Calculated properties

WCu4 [I4/mmm]; GGA-PBEsol (remark: doubtful); density of states within about 0.2 eV of the Fermi energy: 0.462 states/eV per atom
1T-NbSe2 [P-3m1], at 2 GPa; HSE06+D3(BJ); density of states within about 0.2 eV of the Fermi energy: 0.403 states/eV per atom; Fermi velocity averaged over the Fermi surface: 6.728 10⁵ m/s
VPbO2 [R-3m], uniaxial strain ε = +1% along [1-100]; GGA-PBEsol; density of states within about 0.2 eV of the Fermi energy: 0.934 states/eV per atom; Fermi velocity averaged over the Fermi surface: 2.230 10⁵ m/s; spin polarisation near the Fermi level: 89.28 %; largest on-site spin moment: 1.470 μB; energy difference ΔE with respect to the unstrained lattice: -1.988 meV atom⁻¹; uniaxial stress σ (positive in tension): -1.359 GPa
Ti3Mo3AgAl [R3]; GGA-PBEsol; density of states within about 0.2 eV of the Fermi energy: 1.199 states/eV per atom; Hill shear modulus: 60.85 GPa; modulus of elasticity (Hill average): 163.7 GPa; C11: 252.7 GPa; C12: 147.7 GPa; C13: 134.1 GPa
ordered Al1.5Ga0.5NAs [Cmm2]; LDA; density of states within about 0.2 eV of the Fermi energy: 0.168 states/eV per atom
YCu4Zn2 [I4/mmm], +2.25% biaxial strain in the (001) plane; BLYP; density of states within about 0.2 eV of the Fermi energy: 0.455 states/eV per atom
Nb2W [I4/mmm]; r2SCAN+rVV10; density of states within about 0.2 eV of the Fermi energy: 0.948 states/eV per atom; Fermi velocity averaged over the Fermi surface: 5.450 10⁵ m/s
Hf2RhCu3 [P4mm], at 4 GPa; WC; density of states within about 0.2 eV of the Fermi energy: 0.499 states/eV per atom
BaCdCu [P-6m2]; BLYP; density of states within about 0.2 eV of the Fermi energy: 0.668 states/eV per atom; Fermi velocity averaged over the Fermi surface: 5.494 10⁵ m/s; Hill shear modulus: 13.37 GPa; modulus of elasticity (Hill average): 35.87 GPa; C11: 64.02 GPa; C12: 40.27 GPa
MoCu2Al [P4mm]; HSE; density of states within about 0.2 eV of the Fermi energy: 0.329 states/eV per atom; Fermi velocity averaged over the Fermi surface: 5.902 10⁵ m/s
Zn4Ag4Ge [I4/mmm]; r²SCAN; density of states within about 0.2 eV of the Fermi energy: 0.265 states/eV per atom
Ba2Au3Ga [Pmm2]; GGA-PBEsol; density of states within about 0.2 eV of the Fermi energy: 0.546 states/eV per atom
BaPdZn2Si [I4mm], [110], [001] shear strain component = +3%; GGA-PBEsol; density of states within about 0.2 eV of the Fermi energy: 0.459 states/eV per atom; energy difference ΔE with respect to the unstrained lattice: 1.964 meV atom⁻¹; shearing stress (τ): 1.080 GPa
Hf2V3Co [R-3m], +2% uniaxial deformation along [11-20], cell otherwise fixed; r²SCAN; density of states within about 0.2 eV of the Fermi energy: 0.636 states/eV per atom; energy difference ΔE with respect to the unstrained lattice: 4.775 meV atom⁻¹; uniaxial stress σ (positive in tension): 4.880 GPa
ScZr3N4 [Pm-3m]; GGA-PBEsol; density of states within about 0.2 eV of the Fermi energy: 0.290 states/eV per atom
TiMo3Ru4 [P-6m2]; vdW-DF-C09; density of states within about 0.2 eV of the Fermi energy: 1.095 states/eV per atom